- BiRuAl2O6 in R3: PBEsol DOS within ~0.2 eV of EF 0.430 states/eV per atom, spin polarisation of the electronic states near the Fermi level -92.60 %, largest single-site spin moment (m_max) 0.746 μ_B
- ScCu3Se3 in R-3: LDA reciprocal of the direction-averaged inverse hole effective mass 0.261 m_e